Compound  Symmetry  Functional  Distance to the convex hull [meV/atom]  Mass density [g/cc]  Formation energy with SOC [eV atom⁻¹]
Zn2NiSbO6  P2_1/m  r2SCAN+U  134  6.66  -1.413